Simulation summary

At the r2SCAN+U+rVV10 level, Cu5PuBr12 (C2/m) shows a Cu–Br nearest-neighbor distance of 2.45 angstrom and a Pu–Br nearest-neighbor distance of 2.75 angstrom.
According to r²SCAN, ScPd₆Zn₃ (P2₁/m, No. 11) has a mean Bader basin volume V_Bader of Sc of 10.2 Å3, a mean Bader basin volume V_Bader of Pd of 17.3 Å3 and a mean Bader basin volume V_Bader of Zn of 11.3 Å3.